Calculated properties

crystal, system, method, remark, "avg. phonon-defect scattering rate (ΔIFC only, f = 2 THz) [ns⁻¹]", "avg. phonon-defect scattering rate (ΔIFC only, f = 3 THz) [ns⁻¹]", "avg. phonon-defect scattering rate (ΔIFC only, f = 4 THz) [ns⁻¹]", "avg. phonon-defect scattering rate (ΔIFC only, f = 6 THz) [ns⁻¹]", "avg. phonon-defect scattering rate (ΔIFC only, f = 8 THz) [ns⁻¹]", "avg. phonon-defect scattering rate (ΔIFC only, f = 12 THz) [ns⁻¹]"
β-SiC, "Ni_C center, charge state 0, 1×10²⁰ defects per cm³", r2SCAN + T-matrix and Boltzmann transport, this method missed its lab check, 6.2, 170, 230, 240, 200, 130